Computed values

[GGA-PBEsol] Ba7Sr4Ca (space group P-3m1), (10-10) surface, 11.7 Å film: surface energy per unit area = 0.45 J/m2
[DFT-LDA] GaO3Sc (space group P63/mmc, No. 194), H_i^{0} center, 30-atom cell, μ_i = μ_i(pure element) (remark: doubtful: it includes the strain energy of another functional's geometry): E_f = 0.72 eV
[GGA-PBEsol] Ba2Cu2S5Th(010) surface (space group C2/m, No. 12), thickness t = 6.1 Å: valence band maximum below the vacuum level = 3.62 eV
[r2SCAN meta-GGA] LaMg10Pd2 (space group P-1, No. 2), V_Pd^{0} center, 26-atom cell, μ_i = μ_i(pure element): E_f = 2.50 eV
[HSE12s] titanium trisulfide, S_Ti^{0} center in a sheet, 32-atom supercell (remark: doubtful): E_vac − E_CBM = 5.01 eV
[r2SCAN meta-GGA] A15 Nb3Si (space group Pm-3n), Co substituting for Nb, 1 in 24: unit cell dimension a = 5.073 Å, average distance from the dopant site to its 14 nearest neighbors = 2.932 Å, relative change in volume per atom = -1.489 %
[r²SCAN+D3(BJ)] S4TaTe2W2 (space group Cm, No. 8): electronic DOS in a window of about ±0.4 eV centered on the Fermi energy = 0.326 states/eV per atom
[BEEF-vdW] As2BaCa (space group P-6m2, No. 187): Voigt–Reuss–Hill shear modulus = 22.42 GPa, Hill Young's modulus E_H = 56.01 GPa, C11 = 66.82 GPa, C12 = 28.23 GPa, C13 = 18.47 GPa, C33 = 70.85 GPa
[GGA-PBEsol] Al2GaIn2Pt (space group P-4m2, No. 115): atomic volume = 20.2 Å3/atom
[HSE06 hybrid DFT] Co3FeGa2(110) surface (space group P4/mmm, No. 123), thickness t = 4.0 Å (remark: doubtful: it includes the strain energy of another functional's geometry): surface energy per unit area = 1.42 J/m2
[PET-MAD-S 1.6 (machine-learned potential)] N5Ti2Zr3(010) surface (space group Immm, No. 71), thickness t = 6.7 Å: surface energy per unit area = 1.34 J/m2
[HISS] ClScSe (space group Pmmn, No. 59), sheet, 3 layers thick: average electron effective mass = 2.86 m₀
[r2SCAN meta-GGA] CuMo3 (space group Pm-3n, No. 223): bulk modulus B = 252 GPa
[DD-r²SCANH] MgGeP2 (space group I-42d), Mo substituting for Ge, 1 in 10: computed E_gap (HOMO-LUMO) = 1.039 eV
[GGA-PBEsol] MgScPtAu (space group F-43m), (110) surface, 6.9 Å film: electronic DOS in a window of about ±0.2 eV centered on the Fermi energy = 0.629 states/eV per atom
[MACE-MPA-0 (machine-learned potential)] AlCrHfRu (space group F-43m, No. 216): polycrystalline longitudinal sound velocity = 5.489 km/s, aggregate shear-wave velocity V_S = 3.141 km/s, Debye temperature Θ_D from the average sound velocity = 416.8 K
[GGA-PBEsol] MgHf4In5 (space group P4/mmm), neutral In-on-Mg antisite, 40-atom cell, from the pure elements: E_f = 0.53 eV
[GAM] CoNi2Pt3(010) surface (space group Cmmm, No. 65), thickness t = 17.0 Å: vacuum work function = 4.99 eV
[r2SCAN meta-GGA] CLaO(010) surface (space group C2/m, No. 12), thickness t = 4.0 Å: valence band maximum below the vacuum level = 5.16 eV
[GGA-PBEsol] Ag2CuIn4(110) surface (space group C2/m, No. 12), thickness t = 4.1 Å: vacuum work function = 4.11 eV
[r²SCAN+SOC] Hf2N3Ti2 (space group P-1, No. 2), Hf_Ti^{0} center, 35-atom supercell: electronic DOS in a window of about ±0.4 eV centered on the Fermi energy = 0.402 states/eV per atom
[HSE03] calcium ruthenium trioxide, (001) film, roughly 8 angstroms thick: maximum site-projected spin moment = 1.241 μ_B
[r2SCAN meta-GGA] Mg3Ru(100) surface (space group I4/mmm, No. 139), thickness t = 10.2 Å (remark: doubtful: the cell's symmetry or starting geometry may have kept it from a lower structure): vacuum work function = 3.77 eV
[r2SCAN meta-GGA] Ga2Se2SrTe2 (space group Cccm, No. 66), Sb_Se center, substituted fraction x = 1/8: computed maximum gap around the Fermi energy = 0.666 eV, computed E_gap (HOMO-LUMO) = 0.666 eV
[optPBE-vdW] AuMg2Y (space group F-43m, No. 216), Sc_Y center, substituted fraction x = 1/8: ΔE_sub = 0.14 eV
[PET-OMat-S (machine-learned potential)] Au2CrPd3 (space group P2/m, No. 10), Pt_Pd center (next to 6 Au, 2 Cr and 4 Pd), substituted fraction x = 1/12: ΔE_sub = 0.08 eV
[HSE06+D3(BJ)] AlGa3SSe3 (space group P63mc, No. 186): computed maximum gap around the Fermi energy = 1.936 eV, computed E_gap (HOMO-LUMO) = 1.936 eV
[MS1] AlB2-type manganese diboride (space group P6/mmm, No. 191), Zn_Mn center, substituted fraction x = 1/8 (remark: doubtful: it includes the strain energy of another functional's geometry): ΔE_sub = 2.85 eV
[SevenNet-0 (machine-learned potential)] GaMgPd (space group P-62m, No. 189): C44 = 25.61 GPa, Hill-averaged Poisson ratio = 0.399, polycrystalline longitudinal sound velocity = 4.055 km/s, aggregate shear-wave velocity V_S = 1.662 km/s, Debye temperature Θ_D from the average sound velocity = 218.5 K
[r2SCAN meta-GGA] GaTeY2(11-20) surface (space group R-3m, No. 166), thickness t = 10.1 Å: vacuum work function = 3.15 eV
[r2SCAN meta-GGA] C2GaSnZr4 (space group P-6m2, No. 187), Zr_Ga^{0} center, 32-atom supercell (remark: doubtful: the result may have an error that comes from the set-up or the analysis): avg. 1NN radial relaxation around the defect (+ outward, − inward) = 0.027 Å
[MS-PBEl] AgIn (space group P21/m, No. 11): electronic DOS in a window of about ±0.2 eV centered on the Fermi energy = 0.286 states/eV per atom, ⟨v_F⟩ = 11.29 10⁵ m/s